Simulation summary

formula  space group  method  remark  energy of mixing from Pd4Ni5 and Pd4Pt5 in the I4/mmm structure [meV/atom]
orthorhombic Pt3Ni2Pd4  Fmm2, #42  DFT-HSE06  doubtful  -116.2